Calculated properties

compound; case; method; remark; result
α-cristobalite SiO2(101) with 4.9 single silanols per nm²; etch step (*O)3Si(OCH3) + HF(g) + H2O(g) → (*O)2SiF(OCH3) + *OH + H2O(g) (HF breaking the Si-O back bond, with H2O as the proton's relay), 1.63 nm² cell; rev-vdW-DF2//r2SCAN+rVV10; "r2SCAN+rVV10 missed its lab check on barriers; the product is barely a minimum"; ΔE‡_rev (adsorbed products → TS) -0.10 eV
Si(100)-(2×1), with one Cl on each dimer atom; "etch step (*Si)SiCl3 + HCl(g) → *SiH + SiCl4(g) (HCl breaking the last Si-Si back bond; once the site has reacted with 2 Cl2; Ge in place of one of the site's Si neighbours), 1.18 nm² cell"; r2SCAN+rVV10; "this method missed its lab check on barriers; a barrierless path may exist; a higher saddle may lie on the way; a lower path may exist; includes the strain of a crowded layer; other bonds change too; the saddle covers only a later part of the step; the saddle covers only part of the step"; barrier for the reverse step, starting from the adsorbed products 3.19 eV
tetragonal SrTiO3(001) (clean, SrO-terminated); "etch step *OH + *OH → *O + H2O(g) (H2O forming from OH and a neighbouring OH; once the site has reacted with 2 HCl), 1.21 nm² surface cell"; r2SCAN+rVV10; "not checked against measurements; a higher saddle may lie on the way; the initial surface may have a lower form; the product is barely a minimum; the saddle covers only a later part of the step; the saddle covers only part of the step"; barrier for the reverse step, starting from the adsorbed products 0.01 eV
bare Mo(110); reaction SiCl4 → SiCl3* + Cl* (dissociative adsorption), 1.12 nm² cell; r2SCAN+rVV10; "this method missed its lab check on barriers; other bonds change too"; reverse activation energy 5.34 eV
O monovacancy close to the am-Al2O3/beta-Ga2O3(-201) heterointerface; 3.3 Å into the β-Ga2O3 from interface 1, total charge +1, reaction: H in the O vacancy → the vacancy + H on a nearby anion; HISS; "one path at one site in one model; the products have a lower arrangement; not checked against measurements"; "reverse activation energy 0.61 eV; total-energy change from initial to final state 2.09 eV"
near-interface oxygen vacancy in a-ZrO2/a-SiO2; 5.6 Å into the amorphous ZrO2 from interface 1, total charge +1, reaction: H in the O vacancy → the vacancy + H on a nearby anion; HSE06; "one path at one site in one model; the products have a lower arrangement; not checked against measurements"; "reverse activation energy 0.17 eV; total-energy change from initial to final state 2.48 eV"
near-interface oxygen vacancy in a-Al2O3/a-InGaZn4O7; 6.4 Å into the amorphous InGaZn4O7 from interface 1, total charge +1, reaction: H in the O vacancy → the vacancy + H on a nearby anion; HSE06; "one path at one site in one model; the products have a lower arrangement; not checked against measurements"; "reverse activation energy 1.18 eV; total-energy change from initial to final state -0.20 eV"
Ru(0001) with 1.0×10¹⁴ cm⁻² Cl adsorbed on the terrace; etch step *RuO3 + *Cl → RuO3Cl(g) (the Ru is an adatom, and takes Cl from the terrace), 1.01 nm² surface cell; RPBE//r2SCAN+rVV10; "not checked against measurements; a higher saddle may lie on the way; a lower path may exist; a structure isn't fully relaxed; its electronic state is in doubt"; barrier for the reverse step, starting from the adsorbed products 0.53 eV